{"compound": "Ba3Ru2NiO9", "space_group": "P-3m1", "system": "Co substituting for Ru, 1 in 4", "method": "DFT (PBEsol)", "remark": "not the ground state; doubtful: the cells may be in different spin or electronic states, so their differences needn't come from the stated change", "substitution energy E_sub [eV]": 0.45}
{"compound": "AlGaIn₂As₄", "space_group": "I4̄2m", "system": "lead replacing gallium (Pb_Ga), 1/5 substitution", "method": "DFT-LDA", "remark": "doubtful: it includes the strain energy of another functional's geometry", "substitution energy E_sub [eV]": 1.28}
{"compound": "ZnRh₂Y₃Mg₃", "space_group": "P31m", "system": "hafnium replacing yttrium (Hf_Y), 1/9 substitution", "method": "HSE06 hybrid DFT", "remark": "doubtful: it includes the strain energy of another functional's geometry", "substitution energy E_sub [eV]": 0.66}
{"compound": "chalcopyrite copper gallium sulfide", "space_group": "I4̄2d", "system": "platinum replacing gallium (Pt_Ga), 1/8 substitution", "method": "PET-OMat-S (machine-learned potential)", "substitution energy E_sub [eV]": 2.24}
{"compound": "RuTaB", "space_group": "Pmma", "system": "hafnium replacing tantalum (Hf_Ta) (11-fold site), 1/12 substitution", "method": "DFT (PBEsol)", "substitution energy E_sub [eV]": -0.74}
{"compound": "B20 RuGe", "space_group": "P2₁3", "system": "iridium replacing ruthenium (Ir_Ru), 1/16 substitution", "method": "HSE06 hybrid DFT", "remark": "doubtful: it includes the strain energy of another functional's geometry", "substitution energy E_sub [eV]": 0.51}
{"compound": "ReZnF₆", "space_group": "R3̄", "system": "aluminum replacing zinc (Al_Zn), 1/4 substitution", "method": "HSE06 hybrid DFT", "remark": "doubtful: it includes the strain energy of another functional's geometry", "substitution energy E_sub [eV]": -1.64}
{"compound": "CaBaAs₂", "space_group": "P6̄m2", "system": "silicon replacing arsenic (Si_As), 1/16 substitution", "method": "PBEsol+D3", "remark": "doubtful: it includes the strain energy of another functional's geometry", "substitution energy E_sub [eV]": 1.91}
{"compound": "AgLa₃Mg₂", "space_group": "P4/mmm", "system": "gold replacing silver (Au_Ag), 1/4 substitution", "method": "HSE06 hybrid DFT", "substitution energy E_sub [eV]": -1.06}
{"compound": "Zr2Pt2GaBi", "space_group": "I-42d", "system": "Si substituting for Ga, 1 in 4", "method": "PET-MAD-S 1.6 (machine-learned potential)", "substitution energy E_sub [eV]": 0.01}
{"compound": "BaCaZnIn", "space_group": "F-43m", "system": "Na substituting for Ca, 1 in 8", "method": "DFT (PBEsol)", "remark": "doubtful", "substitution energy E_sub [eV]": 0.82}
{"compound": "karrooite (magnesium dititanate)", "system": "iridium replacing magnesium (Ir_Mg), 1/6 substitution", "method": "MS-B86bl", "remark": "doubtful: it includes the strain energy of another functional's geometry", "substitution energy E_sub [eV]": 8.37}
{"compound": "zirconium molybdate (ZrMo₂O₈)", "space_group": "C2/m", "system": "tantalum replacing molybdenum (Ta_Mo), 1/8 substitution", "method": "rVV10", "remark": "doubtful: the cells may differ in a second way, such as a distortion that only some of them made, so their differences needn't come from the stated change", "substitution energy E_sub [eV]": -0.18}
{"compound": "spinel ZnGa2O4", "space_group": "Fd-3m", "system": "Nb substituting for Zn, 1 in 4", "method": "r2SCAN meta-GGA", "substitution energy E_sub [eV]": 2.50}
{"compound": "ZnCu₈Mg₃", "space_group": "Cm", "system": "silver replacing copper (Ag_Cu) (site 3 of 4), 1/24 substitution", "method": "r2SCAN meta-GGA", "substitution energy E_sub [eV]": 0.40}
{"compound": "ZrHf₃S₂Se₆", "space_group": "P3m1", "system": "nitrogen replacing sulfur (N_S) (site 1 of 2), 1/8 substitution", "method": "r²SCAN+D3(BJ)", "remark": "doubtful", "substitution energy E_sub [eV]": 1.78}
{"compound": "SnSrLi₂Se₄", "space_group": "I4̄2m", "system": "magnesium replacing lithium (Mg_Li), 1/8 substitution", "method": "DFT (PBEsol)", "substitution energy E_sub [eV]": 0.96}
{"compound": "LaPtAs", "space_group": "P63/mmc", "system": "Zn substituting for As, 1 in 12", "method": "PET-OMat-S (machine-learned potential)", "substitution energy E_sub [eV]": 1.57}
{"compound": "A15 AlMo₃", "space_group": "Pm3̄n", "system": "niobium replacing aluminum (Nb_Al), 1/8 substitution", "method": "optB88-vdW", "remark": "doubtful: it includes the strain energy of another functional's geometry", "substitution energy E_sub [eV]": 1.52}
{"compound": "GaIn₅P₄As₂", "space_group": "P4̄m2", "system": "magnesium replacing indium (Mg_In) (next to 2 As and 2 P), 1/10 substitution", "method": "DFT-LDA", "remark": "doubtful: it includes the strain energy of another functional's geometry", "substitution energy E_sub [eV]": 0.03}
{"compound": "niobium disilicide (NbSi₂)", "space_group": "P3₁12", "system": "zirconium replacing niobium (Zr_Nb), 1/9 substitution", "method": "r2SCAN meta-GGA", "substitution energy E_sub [eV]": 0.13}
{"compound": "Zn₂SrK₂S₄", "space_group": "C2/m", "system": "oxygen replacing sulfur (O_S) (3-fold site), 1/24 substitution", "method": "DFT (PBEsol)", "substitution energy E_sub [eV]": -0.56}
{"compound": "Bi₂FeZr₃Hf₃", "space_group": "P31m", "system": "titanium replacing zirconium (Ti_Zr), 1/9 substitution", "method": "r2SCAN meta-GGA", "substitution energy E_sub [eV]": 0.33}
{"compound": "Al₅Ba₄", "space_group": "P6₃/mmc", "system": "cesium replacing barium (Cs_Ba) (10-fold site), 1/16 substitution", "method": "DFT (PBEsol)", "remark": "doubtful", "substitution energy E_sub [eV]": 0.84}
{"compound": "SnCdPSb", "space_group": "I2₁2₁2₁", "system": "iron replacing tin (Fe_Sn), 1/8 substitution", "method": "DFT (PBEsol)", "remark": "doubtful", "substitution energy E_sub [eV]": 1.12}
{"compound": "In₂AgAu₇Sb₂", "space_group": "I4/mmm", "system": "bismuth replacing antimony (Bi_Sb), 1/4 substitution", "method": "SOGGA11", "substitution energy E_sub [eV]": 0.09}
{"compound": "YHOS", "space_group": "P21/m", "system": "Zr substituting for Y, 1 in 8", "method": "r2SCAN meta-GGA", "substitution energy E_sub [eV]": 2.42}
{"compound": "Ba₃Sb₂O", "space_group": "Pbam", "system": "tellurium replacing antimony (Te_Sb) (site 2 of 2), 1/16 substitution", "method": "DFT (PBEsol)", "substitution energy E_sub [eV]": -0.67}
{"compound": "Sc₄SiS₃", "space_group": "I4/mmm", "system": "tellurium replacing sulfur (Te_S) (site 1 of 2), 1/12 substitution", "method": "DFT-LDA", "remark": "doubtful: it includes the strain energy of another functional's geometry", "substitution energy E_sub [eV]": 2.56}
{"compound": "BeCa₂N₂", "space_group": "I4/mmm", "system": "oxygen replacing nitrogen (O_N), 1/10 substitution", "method": "AM05", "remark": "doubtful: it includes the strain energy of another functional's geometry", "substitution energy E_sub [eV]": -2.57}
{"compound": "Ni₄MnCe", "space_group": "F4̄3m", "system": "potassium replacing cerium (K_Ce), 1/4 substitution", "method": "r2SCAN meta-GGA", "remark": "doubtful: it includes the strain energy of another functional's geometry", "substitution energy E_sub [eV]": 4.50}
{"compound": "SnScMg₂", "space_group": "P4/mmm", "system": "bismuth replacing tin (Bi_Sn), 1/8 substitution", "method": "r2SCAN meta-GGA", "substitution energy E_sub [eV]": 0.42}